DFT results

Calculations on the (11-20) In2Ga2PAs3 surface in R3m (6.1 Å thick) with DFT-LDA yield a surface energy γ of 0.71 J/m².

With GGA-PBE, we obtain for the (001) B1 ZnO surface (8.5 Å thick) (remark: doubtful: it includes the strain energy of another functional's geometry) a surface energy γ of 0.49 J/m².

With MACE-MPA-0 (machine-learned potential), we obtain for the (110) surface of CoGe in Pm-3m (8.2 Å film) a surface energy γ of 0.55 J/m².

With MACE-MPA-0+D3(BJ) (machine-learned potential), we obtain for the (010) surface of Ag3In2BiO6 in C2/m (15.3 Å film) a surface energy γ of 0.95 J/m².

Calculations on the (110) TiNbGe4 surface in F222 (8.6 Å thick) with PET-OMat-S (machine-learned potential) yield a surface energy γ of 1.67 J/m².

With PET-OMat-S (machine-learned potential), we obtain for the (001) CoPtNi surface in P2/m (19.2 Å thick) a surface energy γ of 1.42 J/m².

Calculations on the (10-10) NiFe surface in R-3m (4.3 Å thick) with DFT-LDA (remark: doubtful: it includes the strain energy of another functional's geometry) yield a surface energy γ of 3.15 J/m².

With optB88-vdW, we obtain for the (11-20) surface of HfOTe in P3m1 (3.5 Å film) (remark: doubtful: it includes the strain energy of another functional's geometry) a surface energy γ of 0.34 J/m².

When Al (fcc, Fm-3m) is measured, the mean surface energy is 1.14 J/m². With r²SCAN+D3(BJ), we obtain for the (001) Al surface (22.1 Å thick) a surface energy γ of 1.40 J/m².

Calculations on the (11-20) L11 PtCu surface (8.2 Å thick) with GGA-PBE yield a surface energy γ of 1.93 J/m².

Calculations on the (001) Co2GeSi surface in P21 (4.6 Å thick) with SevenNet-l3i5 (machine-learned potential) yield a surface energy γ of 1.65 J/m².

Calculations on the (11-20) InGa2As2Bi surface in P3m1 (4.3 Å thick) with PET-OMAD-S (machine-learned potential) yield a surface energy γ of 0.34 J/m².

With r²SCAN, we obtain for the (11-20) Y3C2I surface in P-3m1 (3.7 Å thick) (remark: doubtful: it includes the strain energy of another functional's geometry) a surface energy γ of 1.01 J/m².

With GGA-PBEsol, we obtain for the (11-20) Hg2AsI surface in R3m (6.8 Å thick) a surface energy γ of 0.10 J/m².

Calculations on the (110) antifluorite K2O surface in Fm-3m (4.5 Å thick) with GGA-PBEsol yield a surface energy γ of 0.29 J/m².

Calculations on the (001) HfTa2Si6 surface in C222 (13.3 Å thick) with GGA-PBE (remark: doubtful: it includes the strain energy of another functional's geometry) yield a surface energy γ of 2.33 J/m².